DFT results

We ran r2SCAN ΔSCF on r2SCAN+rVV10 geometries on a surface Hf atom (bonded to 4 O and 3 Cl, and to O of the adsorbate; 1.9 Å below the adsorbate-free surface's top heavy atom) beside intact adsorbed MeOH on chlorinated m-HfO2(-111) with 2.3 terminal Cl per nm² plus 6.9 bridging Cl per nm² (coverage 0.76 per nm²) (remark: its lab check passed, but had no case like this; its calibration, in a metal, may not carry over; less sure for a transition metal in a compound) and found that its core-level Hf 4f7/2 binding energy (from the vacuum level of the adsorbate-free surface, calibrated to one measured line) is 23.49 eV.